Computed values

r2SCAN-D4//ωB97X-D3(BJ) run on gaseous Mo(O)H, name: hydridooxomolybdenum (remark: not checked against measurements; a ground state's spin is unsure) finished: adiabatic electron affinity = 1.28 eV, anion vertical detachment energy = 1.32 eV
CCSD(T)//ωB97X-D3(BJ) run on gaseous NHSiMe3, name: trimethylsilylaminyl radical finished: adiabatic electron affinity = 1.89 eV
ωB97M-V//ωB97X-D3(BJ) run on gaseous iPr, name: isopropyl radical (remark: more diffuse functions might bind the anion more; the ion is at best metastable) finished: adiabatic electron affinity = -0.29 eV
PBE0-D3(BJ)//ωB97X-D3(BJ) run on gaseous Ta(NtBu)H2, name: (tert-butylimido)dihydridotantalum (remark: not checked against measurements; a ground state's spin is unsure) finished: adiabatic electron affinity = 0.85 eV, anion vertical detachment energy = 1.19 eV
ωB97M-V//ωB97X-D3(BJ) run on gaseous Ir(Me-amd)(cod), name: (1,5-cyclooctadiene)(N,N'-dimethylacetamidinato)iridium (remark: not checked against measurements; more diffuse functions might bind the anion more; the ion is at best metastable; a dipole-bound anion wouldn't show in this basis) finished: adiabatic electron affinity = -0.42 eV
ωB97M-V//ωB97X-D3(BJ) run on gaseous Zr(OEt)4, name: tetraethoxozirconium (remark: not checked against measurements; the ion is at best metastable) finished: adiabatic electron affinity = -0.48 eV, anion vertical detachment energy = 0.99 eV
ωB97M-V//ωB97X-D3(BJ) run on gaseous C7H7O (SMILES [CH2]Oc1ccccc1) (remark: not checked against measurements) finished: adiabatic electron affinity = 0.54 eV
ωB97M-V//ωB97X-D3(BJ) run on gaseous CoCl(NMe3), name: chloro(trimethylamine)cobalt (remark: not checked against measurements; the ion is at best metastable) finished: adiabatic electron affinity = -0.30 eV